Simulation summary

crystal; symmetry; system; theory; remark; result
Au₆CdZrSe₃S₃; R3, #146; -; PBE0@PBE; -; calculated band gap Eg 1.51 eV
Ge3Si2; R-3m; neutral Ge vacancy (next to 4 Si), 30-atom cell; PBE; doubtful; calculated HOMO-LUMO gap 0.000 eV
In₄As₃Sb; Pmm2, #25; -; PET-MAD-S 1.6 (machine-learned potential); -; atomic volume 29.9 Å3/atom
LiZn₃; P6₃/mmc, #194; -; r2SCAN; -; "unit cell dimension a 5.434 Å; c-axis length 4.312 Å"